Simulation summary

* tetragonal RbNaCdS$_{2}$ in I-4m2: TPSS mean electron effective mass 0.26 electron masses
* PbCd2Hg2Se5 in I-4m2: GGA-PBEsol (remark: doubtful: the gap is so narrow that the bands may be inverted) mean electron effective mass 0.08 electron masses
* tetragonal Cs$_{4}$Na$_{4}$Po$_{3}$Te in I4mm: SCAN+rVV10 mean electron effective mass 0.21 electron masses
* rhombohedral Mg$_{2}$Cd$_{5}$STe$_{6}$ in R3m: r²SCAN mean electron effective mass 0.16 electron masses
* trigonal CsZnInCl$_{6}$ in P312: mTASK mean electron effective mass 2.49 electron masses
* orthorhombic Ba$_{2}$Sr$_{2}$Li$_{3}$AgAs$_{4}$ in Imm2: r²SCAN (remark: doubtful) mean electron effective mass 0.38 electron masses
* orthorhombic B$_{2}$NP in Pmc2$_{1}$: r²SCAN (remark: doubtful) mean electron effective mass 0.28 electron masses
* monoclinic Ge$_{2}$PtS$_{6}$ in C2/m: OFR2 mean electron effective mass 0.56 electron masses
* monoclinic GaAl$_{3}$As$_{2}$PSb in Cm: r²SCAN+D3(BJ) mean electron effective mass 0.19 electron masses
* tetragonal MgHg$_{2}$Zn$_{2}$S$_{5}$ in I-4m2: r²SCAN mean electron effective mass 0.16 electron masses
* SrZnO2 in R-3m: vdW-DF2 mean electron effective mass 0.26 electron masses
* rhombohedral MgCd$_{2}$ZnTe$_{4}$ in R3m: GGA-PBEsol mean electron effective mass 0.09 electron masses
* rhombohedral NaAgPbSnCl$_{6}$ in R3: DFT-LDA mean electron effective mass 1.01 electron masses
* cubic BaCaGe$_{2}$O$_{6}$ in Fm-3m: r²SCAN mean electron effective mass 0.15 electron masses
* tetragonal LiLuOS in P4/nmm: GGA-PBEsol mean electron effective mass 0.36 electron masses
* cubic RbTaF$_{6}$ in Fm-3m: r²SCAN (remark: doubtful) mean electron effective mass 8.49 electron masses
* tetragonal YInAl$_{2}$N$_{4}$ in I-4: TPSS mean electron effective mass 0.24 electron masses
* orthorhombic Ca$_{2}$MgTe$_{3}$ in Cmcm: r²SCAN (remark: doubtful) mean electron effective mass 0.71 electron masses
* NaLiSe in P4/nmm: GGA-PBEsol mean electron effective mass 0.23 electron masses
* cubic BaLa$_{2}$O$_{4}$ in Fd-3m: GGA-PBEsol mean electron effective mass 0.49 electron masses
* tetragonal Cs$_{2}$ZnO$_{2}$ in I4/mmm: r²SCAN mean electron effective mass 0.52 electron masses
* LiNbO3-type MgTiO3 in R3c: GGA-PBEsol mean electron effective mass 1.81 electron masses
* BaMg2P2O8 in P-3: mBJ mean electron effective mass 0.64 electron masses
* trigonal H$_{2}$As$_{2}$ZrO$_{6}$ in P-3m1: OFR2 mean electron effective mass 0.71 electron masses
* trigonal Mg$_{2}$SCl$_{2}$ in P-3m1: HSE06+D3(BJ) mean electron effective mass 0.46 electron masses
* Sr2HfSe4 in Pbam: MGGAC mean electron effective mass 0.62 electron masses
* monoclinic NaLiLaYTe$_{4}$ in P2/m: DFT-LDA (remark: doubtful) mean electron effective mass 0.39 electron masses
* tetragonal Rb$_{2}$HfFBr$_{5}$ in I4mm: r²SCAN+D3(BJ) (remark: doubtful) mean electron effective mass 1.37 electron masses
* cubic Al$_{4}$P$_{3}$N in P-43m: HSE mean electron effective mass 0.27 electron masses
* rhombohedral Cd$_{3}$ZnS$_{3}$Se in R3m: r²SCAN mean electron effective mass 0.15 electron masses
* SnSi5C6 in C222: GGA-PBEsol mean electron effective mass 0.32 electron masses
* tetragonal AgAuAl$_{2}$Se$_{4}$ in I-4: HISS mean electron effective mass 0.16 electron masses